DFT results

When monoclinic AuCoNi2Sn4 (P2/m, #10) is calculated with PBE (remark: doubtful: it includes the strain energy of another functional's geometry), the energy of mixing from AuNi3Sn4 and AuCo3Sn4 in the P2/m structure is -12.65 meV/atom.